NaCl3 (P212121)
functional: r²SCAN
ΔHf: -1.04 eV per atom

orthorhombic CsOH (#36)
functional: r2SCAN+rVV10
ΔHf: -1.47 eV per atom
measured: CsOH (Cmcm): formation enthalpy = -97.2 kcal/mol (298 K)

tetragonal PdCl2 (#84)
functional: r2SCAN+rVV10
ΔHf: -0.69 eV per atom
measured: PdCl2 (phase not stated): formation enthalpy = -41 kcal/mol (298 K)

MgBe2MnTe4 (I-42m)
functional: r2SCAN+rVV10
ΔHf: -0.56 eV per atom